PET-MAD-S 1.6 (machine-learned potential) run on Li2ScTa [Pmm2], +1.5% uniaxial strain along [100] finished: energy relative to the unstrained cell = 1.468 meV/atom, uniaxial stress, positive in tension = 1.590 GPa